Crystal & Symmetry & Case & Functional & Remark & Result \\
\hline
ZnO (zinc(II) oxide) & - & complex of Ag at the Zn position and Na at the Zn position (Ag$_{Zn}$–Na$_{Zn}$), charge -1, spin 1/2, about Cs symmetry, nucleus: O with 3 Zn at 1.94 to 1.95 Å and 1 Ag at 2.26 Å, 2.26 Å from the atom with the most spin, mean of 2 alike & HSE06 hybrid DFT & sensitive to the k-mesh & isotropic ¹⁷O hyperfine coupling a -23.0 MHz; axial ¹⁷O hyperfine coupling b (A∥ = a + 2b) -14.5 MHz; net spin on the atom (in its Voronoi cell) 0.083 electrons; net s spin on the atom (in its PAW sphere) 0.003 electrons; net p spin on the atom (in its PAW sphere) 0.074 electrons \\
ZrSiO$_4$ (zirconium orthosilicate) & I4$_1$/amd & complex of P at the Si position and a missing Zr atom (P$_{Si}$–v$_{Zr}$), charge 0, spin 1/2, about C1 symmetry, nucleus: O with 1 Si at 1.63 Å and 2 Zr at 2.13 to 2.33 Å, 2.76 Å from the atom with the most spin & PBEsol on HSE06 geometries & this charge is never the stable one & isotropic ¹⁷O hyperfine coupling a -4.19 MHz; axial ¹⁷O hyperfine coupling b (A∥ = a + 2b) -8.41 MHz; net spin on the atom (in its Voronoi cell) 0.051 electrons \\
HfZrO$_4$ (HZO) & Pc & Ta at the Hf position (Ta$_{Hf}$), polar orthorhombic phase, Hf and Zr in alternate (001) planes, charge -1, spin 1, about C1 symmetry, nucleus: O with 2 Zr at 2.03 to 2.17 Å and 1 Hf at 2.10 Å, 3.57 Å from the atom with the most spin & HSE06 hybrid DFT & - & isotropic ¹⁷O hyperfine coupling a -5.41 MHz; axial ¹⁷O hyperfine coupling b (A∥ = a + 2b) -1.06 MHz; quadrupole coupling eQVzz/h of ¹⁷O 1.49 MHz; field-gradient asymmetry η 0.59; net spin on the atom (in its Voronoi cell) 0.026 electrons; net s spin on the atom (in its PAW sphere) 0.001 electrons \\
α-quartz SiO2 & P3221 & N on O's site next to interstitial Na, charge -1, spin 1/2, about C1 symmetry, nucleus: O with 2 Si at 1.63 Å, 4.08 Å from the atom with the most spin & r2SCAN on HSE06 geometries & this charge is never the stable one; in a test radical the isotropic part was over 25% off the all-electron value & isotropic ¹⁷O hyperfine coupling a -13.8 MHz; axial ¹⁷O hyperfine coupling b (A∥ = a + 2b) -0.85 MHz \\